ordered FeGe0.5Si0.5 [No. 123], F_i center
functional: DFT (r2SCAN)
binding energy of one added F atom: -1.93 eV
volume that one added F atom takes up: 35.7 Å³
change of the cell's net moment with one F atom added: 1.66 μB

Zr3GaO [No. 63], F_i center
functional: DFT (r2SCAN)
binding energy of one added F atom: 3.51 eV
volume that one added F atom takes up: 7.8 Å³
change of the cell's net moment with one F atom added: 0.00 μB

V8C7 [No. 212], F_i center
functional: DFT (r2SCAN)
binding energy of one added F atom: 2.87 eV
volume that one added F atom takes up: 5.3 Å³
change of the cell's net moment with one F atom added: 0.00 μB

BiIn3Te4 [I4/mmm], interstitial F
functional: r2SCAN+rVV10
binding energy of one added F atom: 2.54 eV
volume that one added F atom takes up: 7.3 Å³
change of the cell's net moment with one F atom added: 0.00 μB

NiPt3Si4 [No. 11], F_i center
functional: DFT (r2SCAN)
binding energy of one added F atom: 0.88 eV
volume that one added F atom takes up: 15.8 Å³
change of the cell's net moment with one F atom added: 0.00 μB